DFT results

| Compound | Space group | Method | Elastic constant C44 [GPa] | Poisson's ratio (Hill average) | Longitudinal speed of sound in a polycrystal [km/s] | Transverse speed of sound in a polycrystal [km/s] | Elastic Debye temperature [K] |
|---|---|---|---|---|---|---|---|
| Ag2AlBO4 | I-4 | SevenNet-0 (machine-learned potential) | 46.71 | 0.379 | 5.699 | 2.517 | 377.2 |